Relaxed structures from a DFT study of the gas-phase ligand exchange HfH2Cl2 + BH3 → HfH3Cl + BH2Cl

They can include metastable forms and fragments. Learned potentials proposed many of the starting structures.

The reactants' complex (1 B, 2 Cl, 5 H and 1 Hf atoms, singlet), relaxed in ωB97X-D3(BJ):
9
pbc="F F F"
Hf -0.268 0.034 0.908
Cl 1.433 0.091 2.493
Cl -1.931 -1.46 1.55
H -0.416 -0.971 -0.94
H -1.067 1.664 1.075
B 0.387 -0.069 -1.274
H 1.33 -0.162 -0.453
H -0.198 0.998 -0.949
H 0.731 -0.127 -2.41
